DFT results

1. tetragonal rubidium molybdenum bromide (RbMoBr₄) in P4/mmm: r²SCAN+U+rVV10 density 3.66 g cm⁻³, signed distance to the hull of all other phases (positive above) 229 meV/atom
2. tetragonal zirconium iron cobalt antimonide (Zr₂FeCoSb₂) in P-4m2, j: 0.41, double counting: fixed, kelvin: 600: PBEsol+DMFT at 600 K with J = 0.41 eV and a fixed double counting smaller of the magnetic-ion shares of the valence and conduction band edge states in DMFT, taken as 0 when no gap exists or a wide band sets it 0.0 %